Calculated properties

PBEsol + non-self-consistent spin-orbit coupling on rescaled r²SCAN geometries run on SiTa2 (space group I4/mcm, #140) finished: bulk density of states at the Fermi level = 0.335 states/(eV atom)